1. C₄H₁₂Ge (Pnma, no. 62), lattice parameters set to C₄H₁₂Si values: r2SCAN+D3(BJ) hole effective mass (harmonic mean over directions) 2.184 m_0